Computed values

NiCo2Si6 [#139], (100) face, slab thickness = 3.8 Å by DFT-PBEsol → density of states within about 0.2 eV of the Fermi level 0.467 states/eV per atom
lithium arsenide [#221], (111) face, slab thickness = 9.1 Å by DFT-PBE → density of states within about 0.2 eV of the Fermi level 0.401 states/eV per atom
ThSb [Fm-3m], (001) surface, 12.6 Å film by DFT-r2SCAN → density of states within about 0.2 eV of the Fermi level 0.752 states/eV per atom
NiCoMoSi3 [#160], (11-20) face, slab thickness = 5.7 Å by DFT-PBEsol → density of states within about 0.2 eV of the Fermi level 0.746 states/eV per atom
NbTaC2 [#166] by DFT-PBE → density of states within about 0.2 eV of the Fermi level 0.350 states/eV per atom, mean Fermi velocity 7.311 10⁵ m/s
Al5Co [#10], (001) face, slab thickness = 6.5 Å by DFT-PBE → density of states within about 0.2 eV of the Fermi level 0.594 states/eV per atom
monoclinic CoGe [C2/m], (100) surface, 11.6 Å film by DFT-PBEsol → density of states within about 0.2 eV of the Fermi level 0.756 states/eV per atom
B19′ TiNi, (010) face, slab thickness = 6.0 Å by DFT-PBEsol → density of states within about 0.2 eV of the Fermi level 1.354 states/eV per atom